Q: What does r2SCAN+rVV10 give for ClOSb (space group P4/nmm, No. 129)?
A: The density is 5.42 g/cm³, the energy above competing phases is 29 meV/atom and the cohesive energy is 3.63 eV/atom.
Experimentally, ClOSb (P21/c) has a density of 4.31 g/cm³ (directly measured density).

Q: What does HSE06+D3 give for BiK2Li (space group P63/mmc, No. 194)?
A: The energy of formation is -0.51 eV per atom.

Q: What does r2SCAN+rVV10 give for the (0001) surface of PbCu2SiS4 (space group P3121) (against: CdTe)?
A: The semilocal ionisation energy is 4.66 eV and the semilocal electron affinity is 3.13 eV.

Task: estimate the r2SCAN result for MoS2 doped with tantalum (10^18.5 cm⁻³) and oxygen (10^16.6 cm⁻³) and annealed at 600 °C following growth at 1100 °C in 10^−4 bar of hydrogen with anion share 1 (remark: hydrogen from H2 or its compound with the anion, whichever gives it the lower chemical potential).
Answer: log10 of the holes per cm³ 18.02, acceptor level 0.0980 eV and supersaturation -0.456 eV

Task: estimate the r²SCAN result for Hf6Hg4C5 (space group R-3m).
Answer: energy of formation -0.77 eV per atom

Q: What does r2SCAN+rVV10 give for a (010)-oriented surface of Br2InO2Tl (space group P2/c, No. 13)?
A: The semilocal ionisation energy is 7.44 eV and the semilocal electron affinity is 5.82 eV.

Q: What does r²SCAN give for Cu2LaP2 (space group I4/mmm, No. 139)?
A: The volume is 17.0 Å³ per atom.

Q: What does r2SCAN+rVV10 give for BeF5Tl (space group I-4, No. 82)?
A: The energy of formation is -2.64 eV per atom.